* Ag2CdSnS4 [I-42m]: r2SCAN meta-GGA bulk elastic modulus 58 GPa
* TiCoSi [Pnma], (101) surface plane: RPBE (remark: on (101), N next to Ti, H to Co and Ti) RPBE activation energy for NH₃* dissociation 0.63 eV, RPBE transition-state energy for NH₃ dissociation -0.283 eV
* Mg₅Cd₂In₅ [C2/m]: r2SCAN meta-GGA calculated density 5.57 g/cc, decomposition energy ΔEd (compound minus competing phases) 30 meV per atom, cohesive energy 1.97 eV atom⁻¹, Fermi-level density of states 0.37 per eV per atom
* HfTi2O [Cmmm], (001) surface: r2SCAN+rVV10 γ_surf 2.79 J/m²
* LaNb7O12 [P21/c]: r2SCAN meta-GGA bulk elastic modulus 181 GPa
* Hf₆Zr₃N [Cmc2₁], (130) surface plane: r2SCAN meta-GGA electron work function 3.14 eV
* B2 RuGa: derived from VASP (r2SCAN), and from the RPA on the lowest face (on RPBE's orbitals, with r2SCAN's relaxation) shear modulus times atomic spacing, normalized by the random-phase approximation (RPA) surface energy 11.23
* SbAs₃Te₆ [P2₁/m], point defect Cuᵢ: the study of a defect (r2SCAN+rVV10, against HSE06's band edges) E_form (mid-gap Fermi level, growth conditions favoring the defect) 0.23 eV, formation energy of the interstitial with the Fermi level at midgap, referenced to the pure element 0.10 eV